First-principles data

Crystal	Space group	System	Theory	Remark	Result
a-SiO₂ surface at a coverage of 4.1 OH/nm²	-	band of the Si-O stretch of O bonded to Hf and Si (mixed with the Si-O stretch of OH bonded to Si; motion of the slab's own bonds; the higher in wavenumber of 2 such; one mode per cell) at the reacting site after the step O-H* + O-Hf(C5H5)(NMe2)2* → (O)2Hf(C5H5)(NMe2)* + HNMe2 (earlier: HfCp(NMe2)3 binds at O-H and loses NMe2 as HNMe2), 1.5 nm² cell	r²SCAN+rVV10	such values missed their lab check in r2SCAN+rVV10; one small patch, and a learned potential made the glass; the product may have lower forms	harm. freq. 1020 cm^-1; harmonic vibrational frequency upon H-to-D isotopic substitution 1019 cm^-1
bare Cu(111)	-	RuO4 adsorbed on a full inhibitor layer of 2,2,6,6-tetramethyl-3,5-heptanedione (enol) (bound by Hthd → C11H19O2* + ½ H2; 1.3 per nm²), less one molecule per cell,, 1.48 nm² cell	transition-state theory on rev-vdW-DF2//r²SCAN+rVV10	not checked against measurements; a better pose may have been missed; the inhibitors move aside, over an unknown barrier; with estimated vibrations	Arrhenius E_a for molecular desorption at 250 °C 2.89 eV; decadic logarithm of the molecular desorption rate constant in s⁻¹ at 150 °C -17.4; decadic logarithm of the molecular desorption rate constant in s⁻¹ at 250 °C -10.8; decadic logarithm of the molecular desorption rate constant in s⁻¹ at 350 °C -6.4
otherwise H-covered Si(110)	-	reaction Ge2H6(g) → Ge2H5* + H* (dissociative adsorption) at two bonded surface atoms (bare Si and bare Si), 1.25 nm² cell	HSE06-D3(BJ)//r²SCAN+rVV10 with a ωB97M-V cluster correction	r2SCAN+rVV10 missed its lab check on barriers; other bonds change too; the product isn't quite the equation's	reverse reaction barrier 1.52 eV
gaseous GeH3Cl⁺	-	doublet, cation of: chlorogermane	ωB97X-D3(BJ)	-	q_Hirshfeld(Ge) 0.58 e; least positive hydrogen partial atomic charge (Hirshfeld) 0.04 e; most positive stockholder (Hirshfeld) charge of any H atom 0.09 e; q_Hirshfeld(Cl) 0.24 e; Hirshfeld spin population on the Ge atom 0.15; lowest Hirshfeld atomic spin density among the H atoms 0.01
gas-phase dissociative ionization e⁻ + W(OMe)3 → W(OMe)2⁺ + OCH3 + 2 e⁻	-	-	ωB97M-V//ωB97X-D3(BJ)	not checked against measurements	0 K thermochemical threshold energy 10.24 eV
Ag solute at the Σ13 (431)/[-111] symmetrical tilt grain boundary of bcc Mo	-	one solute atom per 1.01 nm²	PBEsol	the same calculation in r2SCAN missed its lab check	ΔE_seg for the most stable segregation site, bulk Mo substitutional reference (negative = attractive) -0.68 eV
CH₃CH₂CH₂CH₃* → CH₃CH₂CH₂CH₂* + H* on Rh(111)	-	-	rev-vdW-DF2	not checked against measurements	reaction energy at infinite separation of the adsorbed species 0.05 eV
reaction Ru(CH3NC(CH2)NCH3)(Me-amd)(CO)2* → Ru(Me-amd)(CO)2* + CH3NC(CH2)NCH3* on Ru(10-11)	-	Me-amd: N,N'-dimethylacetamidinate	rev-vdW-DF2	this method missed its lab check	forward activation barrier from the adsorbed reactant 0.72 eV
Si substituting for Al at the Σ5 (210)[001] symmetric tilt grain boundary in L12 Al3Sc	-	2.68 solute atoms per nm²	PBEsol + Landauer transport	the same calculation in r2SCAN missed its lab check on pure metals' clean boundaries; may not be converged	increase in resistance-area product over the clean boundary 0.21 fΩ m²; specific resistance 1.69 fΩ m²; electron reflection coefficient R (mean) 49.5 %; Landauer conductance per unit cross-sectional area 0.2924 ×10¹⁵ S/m²
bare (001) surface of C54-TiSi₂	-	surface Ti atom (bonded to H and 8 Si; level with the adsorbate-free surface's top heavy atom) beside reacted SiHMe3 (split into C3H9Si (on Si and Ti) and H (on Si and Ti)), coverage 0.64 per nm²	PBEsol ΔSCF on r²SCAN+rVV10 geometries	its lab check passed, but had no case like this; the thin slab distorts; the surface is metastable, as it has a lower form; its calibration, in a metal, may not carry over; other products may be lower	Ti 2p3/2 core-level binding energy (CLBE, Fermi-level reference, aligned to one measured peak) 453.81 eV
HZO	Pc, no. 7	substitutional Co on the Hf site (Co_Hf), net spin 4 μB at charge -1 and 3 μB at charge -2	HSE06	the host also self-traps holes; such values missed their lab check	emission FWHM at 0 K for hole capture in charge state -2 0.48 eV
a-In-Ga-O (cation ratio In:Ga = 3:1)	-	O atom (neighbours In at 2.08 Å (which has 5 O), In at 2.17 Å (5 O), In at 2.20 Å (6 O), In at 2.43 Å (6 O); 2.42 Å from the defect) at interstitial H (charge -1; as H on metal; nearest metals In at 1.8 Å, In at 1.9 Å, Ga at 2.8 Å, Ga at 3.0 Å and Ga at 3.7 Å)	HSE06 ΔSCF on r²SCAN geometries	not checked against measurements; a learned potential made the glass; usually not the lowest form at this charge; without the cell's charged background, about 0.2 eV higher per unit of positive charge	oxygen 1s core-level binding energy minus its mean value in the film without defects -0.57 eV
SiMe3Cl adsorbed on chlorinated monoclinic HfO2(-111), with 2.3 terminal Cl and 6.9 bridging Cl per nm²	-	coverage 0.76 per nm², intact	HSE06-D3//r²SCAN+rVV10	not checked against measurements	E_ads (negative for stable adsorption) -0.54 eV
HfO₂ in the polar orthorhombic phase (space group Pca2_1, No. 29) with uncompensated V_O on 4.69% of O sites	-	stress-free, Hf32O61 cell, uniform polarization reversal through the tetragonal structure	PBEsol	the same calculation in r2SCAN+rVV10 missed its lab check; real films switch at far lower fields	forward intrinsic coercive field (maximum-slope estimate from the switching path) 19.4 MV/cm; intrinsic coercive field for backward switching, from the steepest slope of the energy path 18.0 MV/cm
amorphous oxide with a metal composition of In:Ga:Zn = 1:2:1	-	O atom (bonded to 2 In, 1 Ga and 1 Zn; 3.92 Å from the defect) at interstitial H (charge +1; as a hydroxyl; nearest metals Ga at 2.5 Å, Ga at 2.5 Å, In at 2.6 Å, Ga at 2.9 Å and Ga at 3.3 Å)	HSE06 on r²SCAN geometries	such values missed their lab check; a learned potential made the glass	¹⁷O QCC (C_Q) 1.79 MHz
GaMe3 adsorbed on W(110), with half a layer of O in threefold hollows (2×1)	-	coverage 0.88 per nm², intact	r²SCAN+rVV10	at best metastable, as a reacted form is lower in r2SCAN+rVV10	net Bader charge of the adsorbate -0.01 e; adsorbate-induced work function change 0.13 eV
tetragonal (P42/nmc) ZrO2 with Y on 12.5% of the cation sites and compensating vacancies on 3.12% of the O sites	-	stress-free, one quasi-random Zr28Y4O62 cell	HSE06 on r²SCAN+rVV10 geometries	not checked against measurements; a more distorted form of the stress-free polar phase is lower	E_HOMO − E_HOMO(polar Pca2_1 phase), anion-aligned -0.06 eV; anion-aligned conduction band edge, with the polar Pca21 phase's conduction band edge as zero 0.56 eV
gas-phase reaction Pb(NEtMe)4 → Pb(NEtMe)3 + NEtMe	-	-	ωB97M-V//PBE0-D3(BJ)	not checked against measurements	BDE_298 115.1 kJ/mol; ΔG_r at 298 K and 1 bar 51 kJ/mol; ΔG_r at 500 K and 1 bar 6 kJ/mol; ΔG_r at 700 K and 1 bar -39 kJ/mol
gaseous HfCl3(NC4H8)⁻	-	doublet, anion of: trichloro(pyrrolidino)hafnium	ωB97X-D3(BJ)	-	q_Hirshfeld(Hf) 0.38 e; least positive chlorine partial atomic charge (Hirshfeld) -0.36 e; most positive stockholder (Hirshfeld) charge of any Cl atom -0.34 e; Hirshfeld charge on the pyrrolidino ligand -0.32 e; Hirshfeld spin population on the Hf atom 0.81; Hirshfeld spin on each Cl 0.04
isolated Be⁰–F⁰ atom pair	-	lowest electronic state found, classical scattering by the repulsive part of the potential, by centre-of-mass energy	scalar-relativistic CCSD(T)	not checked against measurements	σ_m at 100 eV 1.16 Å²; σ_m at 300 eV 0.529 Å²; σ_m at 1000 eV 0.177 Å²; σ_m at 3000 eV 0.0559 Å²
HF/α-MoO₃(010) adsorption system (10.8 molecules nm⁻², initially clean surface)	-	1.29 nm² cell	r²SCAN+rVV10	a rebuilt layer, which a real surface needn't reach; the slab may be too thin	mean Bader charge per added fluorine atom bonded to 1 Mo -0.59 e; ⟨d(F–Mo)⟩ for added F bonded to 1 Mo 1.855 angstrom
amorphous oxide with a metal composition of In:Ga:Zn = 1:3:2	-	O atom (bonded to 4 Zn; 2.89 Å from the defect) at interstitial H (charge -1; as a hydroxyl; nearest metals Ga at 2.4 Å, Ga at 2.5 Å, Zn at 2.6 Å, Zn at 2.7 Å and In at 2.8 Å)	r2SCAN	not checked against measurements; a learned potential made the glass; metals trap two of the electrons, and in HSE06 such forms are almost never as stable as charge +1; without the cell's charged background, about 0.2 eV higher per unit of positive charge; with the core hole its sign may differ	ΔE_B(O 1s, initial state) with respect to the pristine-film O average -0.29 eV; initial-state O 1s core-level binding energy shift relative to the same atom in the defect-free structure -0.03 eV
Sn_Zn with added H near the a-Al₂O₃/a-InGaZn₄O₇ interface	-	2.3 Å into the amorphous InGaZn4O7 from interface 1	TASK	one site in one model; one charge is only metastable; the glass itself may hold the carrier; the same calculation in HSE06 missed its lab check	+3/+2 trap level above the valence band edge of amorphous InGaZn₄O₇ 2.65 eV
a shorted capacitor of tetragonal (P4mm) BaTiO3 (001) between SrO-ended SrRuO3(001) electrodes	-	17 cation planes thick, ending in TiO2, cubic perovskite SrRuO3 strained to fit the film, abrupt single-domain model, with Hf in place of all the outermost cations at its top interface, at the top electrode	TASK on r²SCAN+rVV10 geometries	the same calculation in r2SCAN+rVV10 missed its lab check; includes any change in the interface's bonding	switching-induced shift of the electron injection barrier (P away from minus toward the electrode) 0.70 eV